## C7 Ti3 W4 (P6_3/mmc)
r²SCAN results
formation energy: -0.55 eV/atom

## Ba1 C6 Hf3 O6 Ti6 (C2/m)
r²SCAN results
formation energy: -2.00 eV/atom